Calculated properties

crystal & symmetry & system & theory & remark & result \\
\hline
monoclinic Zr$_{3}$S$_{2}$Se$_{4}$ & C2/m, #12 & two-dimensional crystal, layer number N = 1 & HSE06+D3(BJ) & - & calculated bandgap 1.3 eV \\
orthorhombic Sr$_{2}$MgBi$_{2}$ (110) surface & Cmc2$_{1}$, #36 & 14.1 Å thin film & optB88-vdW & doubtful: it includes the strain energy of another functional's geometry & surface energy per unit area 0.9 J/m2 \\
rhombohedral ZnCr$_{2}$GeO$_{6}$ & R3, #146 & gallium atom occupying a germanium lattice site (GaGe), on 1 of 4 sublattice sites & r2SCAN+rVV10 & - & total magnetization of the cell 23 Bohr magnetons; max. atomic spin moment m$_{s}$ 2.542 Bohr magnetons \\
tetragonal MgIrZn$_{2}$ & I4/mmm, #139 & - & LDA & doubtful: it includes the strain energy of another functional's geometry & E$_{form}$ -0.3 eV atom⁻¹ \\
Sc3Hf4Zr4 & P-1 & neutral Hf vacancy (next to 2 Hf, 5 Sc and 5 Zr), 44-atom cell & r²SCAN & - & mean outward NN displacement Δr around the defect 0.057 Å; displacement d$_{max}$ of the most displaced host atom 0.125 Å \\
wolframite-type zinc molybdate & - & bromine atom occupying an oxygen lattice site (BrO) (2-fold site), on 1 of 16 sublattice sites & HSE06 & - & ΔE$_{sub}$ 1.9 eV \\
hexagonal ordered W$_{0.75}$Mo$_{0.25}$SeTe & P-6m2, #187 & antimony atom occupying a molybdenum lattice site (SbMo), on 1 of 4 sublattice sites & r2SCAN+rVV10 & - & unit-cell parameter a 3.465 Å; length of lattice vector c 27.19 Å; ⟨d$_{NN}$⟩ (dopant site, 6-fold coordination) 2.686 Å; atomic volume change ΔΩ/Ω$_{0}$ 2.085 % \\
monoclinic LaY$_{3}$Hf$_{2}$Zr$_{2}$O$_{14}$ & C2/m, #12 & - & r²SCAN & doubtful & m$_{h}$* (harmonic average over directions) 0.815 m₀ \\